First-principles data

an optimally tuned hybrid (PBE-based, with a spin-orbit correction) gives monoclinic SbS$_{2}$ (C2/m) a theoretical E$_{g}$,dir − E$_{g}$,fund (OT hybrid functional) of 0.29 eV.
an optimally tuned hybrid (PBE-based, with a spin-orbit correction) gives rhombohedral Ti$_{3}$Y$_{4}$PbO$_{14}$ (R$\bar{3}$m) a theoretical E$_{g}$,dir − E$_{g}$,fund (OT hybrid functional) of 0.06 eV.